Calculated properties

adsorbed NO on Me-amd-precovered (3.1 nm⁻²) Ru(0001), 1.59 nm² cell, Me-amd: N,N'-dimethylacetamidinate by rev-vdW-DF2 (remark: this method missed its lab check on clean surfaces; the layer rearranges into a higher form than its reference, and a lower one may exist; the clean surface's cell may differ in width) -> ΔE_ads relative to the clean surface (positive = weaker adsorption) -0.22 eV